| formula | space group | case | method | remark | result |
|---|---|---|---|---|---|
| indium monophosphide | F-43m | uniaxial deformation normal to the (100) planes, Poisson effect suppressed | HSE06 on r2SCAN geometries | on a coarse k-mesh that may miss the band edges | Eg at σ_max(r2SCAN) 0.00 eV |
| interstitial oxygen in amorphous InGaZnO4 quenched at 270 K/ps | - | charge 0, as a peroxide ion, with O bonded to In at 2.18 Å, In at 2.21 Å, and O bonded to In at 2.11 Å | r2SCAN | a learned potential made the glass | d_O–O 1.488 Å; largest harmonic vibrational wavenumber with only the defect atoms free to move 861 cm^-1; mean Bader charge on those oxygen atoms -0.72 e |
| HfMoP | P-62m | r2SCAN-relaxed structure | LAK + Boltzmann transport with a constant mean free path | the same calculation in r2SCAN missed its lab check; the mean Hall coefficient's sign depends on the scattering that is assumed; so anisotropic that a polycrystal's value can lie far from the mean | ordinary RH at 295 K (H ∥ a, low-field limit, negative if electron-like) 5.28 ×10⁻¹⁰ m³/C; low-field ordinary Hall coefficient RH at 295 K for B ∥ c -7.55 ×10⁻¹⁰ m³/C; direction-averaged ordinary low-field Hall coefficient RH at 295 K (negative for electrons) 1.00 ×10⁻¹⁰ m³/C |
| cobalt disilicide | Fm-3m | Si_Co | r2SCAN + dilute-defect thermodynamics | not checked against measurements | effective defect formation energy in the stoichiometric compound at low temperature 0.56 eV |
| bare W(110) | - | band of the up-and-down vibration of H bonded to three W (mixed with the in-plane vibration of H bonded to three W; one mode per cell) at the reacting site before the step Cl* + H* → HCl (earlier: HCl dissociates at a bond to H), 1.1 nm² cell | r2SCAN+rVV10 | - | contribution of the assigned motion to the band 60 % |
| bare Cu(111) | - | reaction Hf(NMe2)4 → C8H23HfN4* + H* (by C-H scission; Hf(NMe2)4 = tetrakis(dimethylamido)hafnium) at a full inhibitor layer of acetylacetone (enol) (bound by Hacac → C5H7O2* + ½ H2; 2.7 per nm²), less one molecule per cell,, 1.48 nm² cell | rev-vdW-DF2//r2SCAN+rVV10 | not checked against measurements; the inhibitors move aside, over an unknown barrier | apparent activation energy relative to the separated reactants 0.11 eV; energy barrier with respect to the adsorbed state 0.90 eV |
| the gas-phase reaction SiH3Me + HF → SiH2MeF + H2 | - | - | transition-state theory on ωB97M(2)//PBE0-D3(BJ) | not checked against measurements; the barrier from the reactants' complex may be much higher | log10 of the pseudo-first-order rate constant in s⁻¹ at 100 Pa of co-reactant and 200 °C -10.4; log10 of the pseudo-first-order rate constant in s⁻¹ at 100 Pa of co-reactant and 300 °C -7.9; log10 of the pseudo-first-order rate constant in s⁻¹ at 100 Pa of co-reactant and 400 °C -6.2 |
| otherwise H-covered 4H-SiC(0001) | - | reaction CH3* + H* → CH4(g) (recombinative desorption) at two neighbouring top atoms (Si-CH3 and Si-H), 0.98 nm² cell | RPBE//r2SCAN+rVV10 | r2SCAN+rVV10 missed its lab check on barriers; a spin crossing wasn't calculated | Ea 3.19 eV; transition-state energy relative to the adsorbed products 0.27 eV |
| amorphous HfO2 surface with an OH density of 6.7 nm⁻² | - | (cyclopentadienyl)trimethoxohafnium adsorbed, 1.19 nm² surface unit cell | HSE06-D3(BJ)//r2SCAN+rVV10 | not checked against measurements; one patch of a glass that a learned potential made | adsorption energy for molecular (undissociated) adsorption, negative if favorable -2.79 eV |
| amorphous SiO2 with 4.1 OH per nm² | - | MoO2Cl2 adsorbed on a full inhibitor layer of acetic acid (bound by AcOH + OH* → C2H3O2* + H2O; 3.4 per nm²), less one molecule per cell,, 1.45 nm² cell | r2SCAN+rVV10 | not checked against measurements; one patch of a glass that a learned potential made; the slab has a lower form | adsorption energy for molecular (undissociated) adsorption, negative if favorable -0.84 eV |
| the reaction RuO(C6H6)* → RuO* + C6H6* on Ru(0001) | - | - | RPBE//rev-vdW-DF2 | this method puts whole depositions too far uphill | energy of reaction with all species adsorbed separately -0.69 eV |
| dissociation step *CH3NCH → *CH3 + *HCN on the (0001) facet of Ti5Si3 terminated by both Si and Ti | - | - | harmonic transition-state theory on r2SCAN+rVV10//rev-vdW-DF2 | the same calculation in rev-vdW-DF2 missed its lab check on barriers; run without spin, with rev-vdW-DF2's change with spin added; the program warned about an electronic state | base-10 logarithm of the forward reaction rate constant in s⁻¹ at 200 °C 2.0; base-10 logarithm of the forward reaction rate constant in s⁻¹ at 300 °C 4.1; base-10 logarithm of the forward reaction rate constant in s⁻¹ at 400 °C 5.6; log10 kb (s⁻¹ per site, unit coverages) at 300 °C -13.3 |
| isolated neutral Cu–Sn atom pair | - | zero of energy at infinitely separated atoms, lowest electronic state obtained | scalar-relativistic MP2 | not checked against measurements | energy relative to the separated atoms at R = 0.8 Å 411.1 eV; energy relative to the separated atoms at R = 0.9 Å 259.3 eV; energy relative to the separated atoms at R = 1 Å 162.5 eV; energy relative to the separated atoms at R = 1.1 Å 100.0 eV; energy relative to the separated atoms at R = 1.2 Å 61.74 eV; energy relative to the separated atoms at R = 1.3 Å 38.28 eV |
| bare, unpassivated (110) RuAl | - | surface Ru atom (bonded to H, 6 Al and 4 Ru; 0.1 Å above the adsorbate-free surface's top heavy atom) beside intact adsorbed Pt(MeCp)Me3, surface coverage 1.00 nm⁻² | r2SCAN ΔSCF on r2SCAN+rVV10 geometries | its lab check passed, but had no case like this; partly dissociated, with a bond stretched by over 18%; at best metastable, as a reacted form is lower | binding energy offset of the ruthenium 3d5/2 photoemission peak from the substrate's own peak -0.13 eV; initial-state contribution to the Ru 3d5/2 core-level shift relative to the substrate peak -0.10 eV; final-state (screening) contribution to the Ru 3d5/2 binding energy shift from the substrate line -0.03 eV |
| Pca2₁ Hf0.5Zr0.5O2 with 6.25% Ga on cation sites, compensated by vacancies on 1.56% of O sites | - | film orientation (001), biaxial strain -2%, one Hf15Zr15Ga2O63 SQS, switching path: uniform, via tetragonal | HSE06 on r2SCAN+rVV10 geometries | not checked against measurements | transition-state energy for polarization switching, relative to the initial polar state 51.7 meV per formula unit |
| CHCHC/Ir(211) | - | - | r2SCAN+rVV10//rev-vdW-DF2 | the same calculation in rev-vdW-DF2 missed its lab check | E_f (vs. CH4(g), H2(g)) 2.26 eV |